DFT results

Task: estimate the r²SCAN+rVV10 result for the reaction Al(CH3)3(g) → Al(CH3)2* + CH3* (dissociative adsorption; Al(CH3)2 goes to the Ga atom and CH3 to the As atom) at two top atoms that face each other across a trough (bare Ga and bare As) on bare GaAs(110) surface (slab model with a 1.35 nm² lateral cell).
Answer: d(Al–Ga) at the TS (bond formed) 2.52 Å, d(C–As) at the TS (bond formed) 2.40 Å, transition-state interatomic distance of the Al–C bond broken in the reaction 3.19 Å and lower bound on ν_imag at the transition state 395 cm⁻¹